Calculated properties

BEEF-vdW on rescaled rev-vdW-DF2 geometries run on single Hf-for-Mo substitution 1.1 Å under the terminating Si plane of tetragonal MoSi2(112) (remark: the same calculation in rev-vdW-DF2 missed its lab check on pure metals) finished: substitution energy of Hf for Mo relative to bulk Hf and bulk Mo = 0.50 eV, energy change on moving the impurity to this site from an equivalent site 5.0 Å below the surface = -0.71 eV
rev-vdW-DF2 run on Hf in place of one Si atom 4.2 Å below the Si-terminated TaSi2(10-12) surface (remark: this method missed its lab check on pure metals) finished: substitution energy of Hf for Si relative to bulk Hf and bulk Si = 1.52 eV
r2SCAN+rVV10 on rescaled rev-vdW-DF2 geometries run on one N atom replacing one Si atom 0.5 Å under the Si-terminated (112) face of WSi2 in its tetragonal form, N moves off-site on relaxation (remark: the same calculation in rev-vdW-DF2 missed its lab check on pure metals) finished: energy change on replacing one silicon atom with nitrogen drawn from gaseous NH3 less 3/2 H2, the removed atom going to solid silicon = 2.08 eV, energy change on moving the impurity to this site from an equivalent site 4.4 Å below the surface = -2.23 eV
RPBE on rescaled rev-vdW-DF2 geometries run on I_Si in NbSi2(10-12) (Si termination, depth 0.4 Å), I moves off-site on relaxation (remark: the same calculation in rev-vdW-DF2 missed its lab check on pure metals) finished: reaction energy for substituting I for Si, consuming HI(g) and yielding ½ H2(g) and Si(s) = -0.75 eV, energy change on moving the impurity to this site from an equivalent site 4.1 Å below the surface = -4.45 eV
r2SCAN+rVV10 on rescaled rev-vdW-DF2 geometries run on Al/Ir-terminated IrAl(110) with one Al atom 4.4 Å below the surface replaced by Br (remark: the same calculation in rev-vdW-DF2 missed its lab check on pure metals) finished: reaction energy for substituting Br for Al, consuming HBr(g) and yielding ½ H2(g) and Al(s) = 8.01 eV
RPBE on rescaled rev-vdW-DF2 geometries run on Si-terminated C54-TiSi2(111) with one outermost-layer Si atom replaced by I, c > b > a cell setting, I does not stay on the site when relaxed (remark: the same calculation in rev-vdW-DF2 missed its lab check on pure metals; the clean surface is partly reconstructed) finished: reaction energy for substituting I for Si, consuming HI(g) and yielding ½ H2(g) and Si(s) = -1.04 eV, energy change on moving the impurity to this site from an equivalent site 4.4 Å below the surface = -4.24 eV
BEEF-vdW on rescaled rev-vdW-DF2 geometries run on one Pt atom in Rh(110) (substitutional site, top surface layer) (remark: the same calculation in rev-vdW-DF2 missed its lab check on pure metals; run without spin, though it may be magnetic) finished: substitution energy of Pt for Rh relative to bulk Pt and bulk Rh = -0.33 eV, energy change on moving the impurity to this site from an equivalent site 5.2 Å below the surface = -0.31 eV
rev-vdW-DF2 run on I in place of one Si atom 3.1 Å below the Ni-terminated δ-Ni2Si(100) surface, axes b < a < c (remark: this method missed its lab check on pure metals; the clean slab may be magnetic; metastable, as a structure with a displaced host atom lies lower) finished: reaction energy for substituting I for Si, consuming HI(g) and yielding ½ H2(g) and Si(s) = 3.82 eV
BEEF-vdW on rescaled rev-vdW-DF2 geometries run on TiAl(110) (γ phase, Al termination) with O on one top-plane Al site, indexed on the four-atom unit cell, O moves off-site on relaxation (remark: the same calculation in rev-vdW-DF2 missed its lab check on pure metals) finished: O-for-Al substitutional energy with μ(O) = E(H2O, gas) − E(H2, gas) and μ(Al) = E(solid Al) per atom = -0.40 eV, energy change on moving the impurity to this site from an equivalent site 5.5 Å below the surface = -1.08 eV
r2SCAN+rVV10 on rescaled rev-vdW-DF2 geometries run on Co/Si-terminated CoSi(100) with one Co atom 4.3 Å below the surface replaced by Ti (remark: the same calculation in rev-vdW-DF2 missed its lab check on pure metals; the slab may have a lower magnetic state; the clean slab may be magnetic) finished: E_f(Ti_Co) vs. solid Ti and FM bulk Co = 1.53 eV
r2SCAN+rVV10 on rescaled rev-vdW-DF2 geometries run on Al/Ni-terminated NiAl(110) with one Ni atom 0.2 Å below the surface replaced by P, P moves off-site on relaxation (remark: the same calculation in rev-vdW-DF2 missed its lab check on pure metals) finished: substitutional formation energy E_f (μ_P from gaseous PH3 minus 3/2 H2, μ_Ni from ferromagnetic solid Ni) = 0.18 eV, energy change on moving the impurity to this site from an equivalent site 4.2 Å below the surface = -2.05 eV
BEEF-vdW on rescaled rev-vdW-DF2 geometries run on one As atom in Mo(110) (substitutional site, top surface layer) (remark: the same calculation in rev-vdW-DF2 missed its lab check on pure metals) finished: energy change on replacing one molybdenum atom with arsenic drawn from gaseous AsH3 less 3/2 H2, the removed atom going to solid molybdenum = -2.41 eV, energy change on moving the impurity to this site from an equivalent site 4.4 Å below the surface = -2.13 eV
rev-vdW-DF2 run on one O atom filling a single Ir vacancy 0.6 Å beneath the Si-terminated (011) facet of IrSi, O relaxes to an off-site position, axes chosen so that b < a < c (remark: this method missed its lab check on pure metals) finished: O-for-Ir substitutional energy with μ(O) = E(H2O, gas) − E(H2, gas) and μ(Ir) = E(solid Ir) per atom = 0.44 eV, energy change on moving the impurity to this site from an equivalent site 3.5 Å below the surface = -1.35 eV
r2SCAN+rVV10 on rescaled rev-vdW-DF2 geometries run on Nb(110) slab with a single P-for-Nb substitution at 4.6 Å depth (remark: the same calculation in rev-vdW-DF2 missed its lab check on pure metals) finished: energy change on replacing one niobium atom with phosphorus drawn from gaseous PH3 less 3/2 H2, the removed atom going to solid niobium = -1.54 eV
BEEF-vdW on rescaled rev-vdW-DF2 geometries run on Ir(111) slab with a single Sc-for-Ir substitution at 2.2 Å depth (remark: the same calculation in rev-vdW-DF2 missed its lab check on pure metals) finished: substitution energy of Sc for Ir relative to bulk Sc and bulk Ir = -2.71 eV, energy change on moving the impurity to this site from an equivalent site 4.4 Å below the surface = -0.64 eV
BEEF-vdW on rescaled rev-vdW-DF2 geometries run on single Si-for-Ni substitution 0.3 Å deep in the Ni/Si-terminated NiSi(111) slab, b < a < c setting (remark: the same calculation in rev-vdW-DF2 missed its lab check on pure metals) finished: E_f(Si_Ni) vs. solid Si and FM bulk Ni = 1.18 eV, energy change on moving the impurity to this site from an equivalent site 4.0 Å below the surface = -1.10 eV
RPBE on r2SCAN geometries run on Ru on W's site in amorphous W4N, mean over sites (remark: not checked against measurements; a learned potential made the glass) finished: ΔE_sub, reference: bulk Ru, bulk W = -0.12 eV
PBEsol on r2SCAN geometries run on Sn on Ta's site in amorphous TaN, mean over sites (remark: not checked against measurements; a learned potential made the glass) finished: ΔE_sub, reference: bulk Sn, bulk Ta = 3.53 eV
r2SCAN+rVV10 on rescaled rev-vdW-DF2 geometries run on Ag_Ru defect 0.2 Å beneath the CsCl-type RuSi(110) surface with mixed Ru/Si termination (remark: the same calculation in rev-vdW-DF2 missed its lab check on pure metals) finished: substitution energy of Ag for Ru relative to bulk Ag and bulk Ru = 1.36 eV
r2SCAN+rVV10 on rescaled rev-vdW-DF2 geometries run on single Cu-for-Sc substitution in the terminating Sc plane of ScSi(010), axes c < a < b (remark: the same calculation in rev-vdW-DF2 missed its lab check on pure metals) finished: substitution energy of Cu for Sc relative to bulk Cu and bulk Sc = 2.02 eV
r2SCAN+rVV10 on rescaled rev-vdW-DF2 geometries run on Ti_Rh in RhSi(011) (structure type MnP, Si termination, depth 3.3 Å), b < a < c setting (remark: the same calculation in rev-vdW-DF2 missed its lab check on pure metals) finished: substitution energy of Ti for Rh relative to bulk Ti and bulk Rh = 0.88 eV
RPBE on rescaled rev-vdW-DF2 geometries run on Al in place of one Sc atom 2.6 Å below the Al/Sc-terminated Al3Sc(111) surface (remark: the same calculation in rev-vdW-DF2 missed its lab check on pure metals) finished: substitution energy of Al for Sc relative to bulk Al and bulk Sc = 2.04 eV, energy change on moving the impurity to this site from an equivalent site 4.9 Å below the surface = -0.42 eV
rev-vdW-DF2 run on Ga_Al in Al3Ta(110) (Al termination, depth 1.1 Å) (remark: this method missed its lab check on pure metals) finished: energy change on replacing one aluminum atom with gallium drawn from gaseous GaH3 less 3/2 H2, the removed atom going to solid aluminum = -1.44 eV, energy change on moving the impurity to this site from an equivalent site 4.0 Å below the surface = 0.00 eV
r2SCAN+rVV10 on rescaled rev-vdW-DF2 geometries run on Co/Si-terminated CoSi2(110) with one Co atom 3.8 Å below the surface replaced by B (remark: the same calculation in rev-vdW-DF2 missed its lab check on pure metals) finished: substitutional formation energy E_f (μ_B from gaseous BH3 minus 3/2 H2, μ_Co from ferromagnetic solid Co) = 0.49 eV
BEEF-vdW on rescaled rev-vdW-DF2 geometries run on Mn in place of one W atom 4.4 Å below the W(110) surface (remark: the same calculation in rev-vdW-DF2 missed its lab check on pure metals) finished: energy of substituting a free manganese atom for tungsten, with the removed atom going to solid tungsten = -2.77 eV
r2SCAN+rVV10 on rescaled rev-vdW-DF2 geometries run on Ti(0001) slab with a single B-for-Ti substitution at 4.5 Å depth (remark: the same calculation in rev-vdW-DF2 missed its lab check on pure metals; magnetic, but relaxed without spin) finished: energy change on replacing one titanium atom with boron drawn from gaseous BH3 less 3/2 H2, the removed atom going to solid titanium = -0.54 eV
RPBE on rescaled rev-vdW-DF2 geometries run on Ti in place of one Pd atom 2.3 Å below the Pd(111) surface (remark: the same calculation in rev-vdW-DF2 missed its lab check on pure metals) finished: substitution energy of Ti for Pd relative to bulk Ti and bulk Pd = -3.46 eV, energy change on moving the impurity to this site from an equivalent site 4.5 Å below the surface = -0.23 eV
rev-vdW-DF2 run on B in place of one Ti atom 0.2 Å below the TiN(100) surface, B moves off-site on relaxation (remark: this method missed its lab check on pure metals; run without spin, though it may be magnetic) finished: energy change on replacing one titanium atom with boron drawn from gaseous BH3 less 3/2 H2, the removed atom going to solid titanium = 2.79 eV
rev-vdW-DF2 run on Ru(10-10) slab with a single In-for-Ru substitution at 4.6 Å depth (remark: this method missed its lab check on pure metals) finished: energy change on replacing one ruthenium atom with indium drawn from gaseous InH3 less 3/2 H2, the removed atom going to solid ruthenium = -0.98 eV
RPBE on rescaled rev-vdW-DF2 geometries run on Cl in place of one Mo atom 1.5 Å below the Si-terminated Mo3Si(110) surface, Cl relaxes off the site (remark: the same calculation in rev-vdW-DF2 missed its lab check on pure metals; metastable, as the impurity lies lower away from the site) finished: reaction energy for substituting Cl for Mo, consuming HCl(g) and yielding ½ H2(g) and Mo(s) = 2.64 eV, energy change on moving the impurity to this site from an equivalent site 4.1 Å below the surface = -2.19 eV
rev-vdW-DF2 run on one B atom filling a single Ni vacancy 0.7 Å beneath the Si-terminated (111) facet of NiSi2 (remark: this method missed its lab check on pure metals) finished: substitutional formation energy E_f (μ_B from gaseous BH3 minus 3/2 H2, μ_Ni from ferromagnetic solid Ni) = 1.63 eV, energy change on moving the impurity to this site from an equivalent site 3.8 Å below the surface = -0.47 eV
RPBE on rescaled rev-vdW-DF2 geometries run on substitutional Cu at a top-layer Al site of the Al/Co-terminated CoAl(110) surface (remark: the same calculation in rev-vdW-DF2 missed its lab check on pure metals) finished: substitution energy of Cu for Al relative to bulk Cu and bulk Al = 1.62 eV, energy change on moving the impurity to this site from an equivalent site 4.1 Å below the surface = -0.13 eV